First-principles data

Compound & System & Method & Remark & Arrhenius activation energy of molecular desorption (250 °C) [eV] & Log10 of the prefactor of molecular desorption in s⁻¹ (250 °C) & Log10 of the rate constant of molecular desorption in s⁻¹ (150 °C) & Log10 of the rate constant of molecular desorption in s⁻¹ (250 °C) & Log10 of the rate constant of molecular desorption in s⁻¹ (350 °C) \\
\hline
hydroxylated monoclinic HfO2(-111), with 2.3 terminal OH and 2.3 bridging OH per nm² & HfCl4 adsorbed on a full inhibitor layer of butanethiol (bound by BuSH + OH* → C4H9S* + H2O; 3.8 per nm²), 1.31 nm² cell & transition-state theory on r²SCAN+rVV10 & not checked against measurements; it binds more strongly between the inhibitors; rates may be too high at low temperature; with estimated vibrations & 0.98 & 18.4 & 6.7 & 9.0 & 10.5 \\